With DFT-LDA, we obtain for PbZnTe₂ (space group R3̄m) (at 2 GPa) an electronic density of states near the Fermi level (within about 0.2 eV) of 0.199 states/eV per atom and an average vF of 6.411 10⁵ m/s.